[DFT (PBEsol)] TiNbGe₂ [Amm2]: cell length a = 8.406 Å, b-axis lattice constant = 3.058 Å, unit-cell parameter c = 5.035 Å, mass density = 7.340 g/cm3, mean distance to the closest neighbouring atom = 2.706 Å, smallest first-neighbour distance of titanium = 2.695 Å
[DFT (PBE)] CaFCl [P6₃/mmc], +1.5% uniaxial strain along [1-100]: cell length a = 3.959 Å, unit-cell parameter c = 8.400 Å, mass density = 2.791 g/cm3, mean distance to the closest neighbouring atom = 2.532 Å, smallest first-neighbour distance of fluorine = 2.267 Å, first-shell F bond distance (max.) = 2.278 Å